First-principles data

methylated amorphous SiO2 (a model of SiOCH), with 2.8 Si-CH3 and 1.4 OH per nm², reaction C-H* + RuO4 → C-(RuO4·H)* at a full inhibitor layer of octylphosphonic acid (bound by OctPO3H2 + OH* → PC8H18O3* + H2O; 0.7 per nm²), 1.45 nm² cell by r²SCAN+rVV10 (remark: not checked against measurements; an unconfirmed saddle; one patch of a glass that a learned potential made; the slab may have a lower form) → transition-state energy (relative to the separated reactants) 0.73 eV, activation barrier (from the adsorbed state) 1.24 eV, shift of the transition-state energy by the inhibitor (inhibited less uninhibited surface, each at its best site) -0.05 eV